Calculated properties

[r²SCAN+rVV10] freestanding ZrO₂ membrane with (1̄11) faces and 6 cation layers, derived from the monoclinic P21/c polymorph, after adsorption of 2 H₂O per 44 Å² on each of the two surfaces (remark: not checked against measurements): mean bond length of OH bound to 2 cations (at the surface) = 2.21 Å, mean Bader charge of OH bound to 2 cations (at the surface) = -0.70 e, mean bond length of H2O bound to 1 cation (at the surface) = 2.31 Å, mean Bader charge of H2O bound to 1 cation (at the surface) = 0.01 e
[r²SCAN+rVV10] freestanding Hf₀.₅Zr₀.₅O₂ membrane with (1̄11) faces and 5 cation layers, derived from the monoclinic P21/c polymorph, alternating Hf and Zr planes, 5 H₂O adsorbed per 44 Å² cell on each surface (remark: not checked against measurements; some molecules are loosely bound and turn easily; sensitive to the arrangement of H): mean bond length of OH bound to 2 cations (at the face with the lower vacuum level) = 2.20 Å, mean Bader charge of OH bound to 2 cations (at the face with the lower vacuum level) = -0.69 e, mean Bader charge of H2O bound to no cations (at the face with the lower vacuum level) = -0.01 e, mean bond length of H2O bound to 1 cation (at the face with the lower vacuum level) = 2.33 Å, mean Bader charge of H2O bound to 1 cation (at the face with the lower vacuum level) = 0.00 e
[r²SCAN+rVV10] isolated slab with 6 metal-atom layers built from bulk antipolar Pbca HfO₂ in the (001) orientation, indexing cell 10.0 Å × 5.2 Å × 5.0 Å, H₂O uptake of 2 per 52 Å² per side (remark: not checked against measurements; sensitive to the arrangement of H): mean bond length of OH bound to 2 cations (at the face with the lower vacuum level) = 2.18 Å, mean Bader charge of OH bound to 2 cations (at the face with the lower vacuum level) = -0.69 e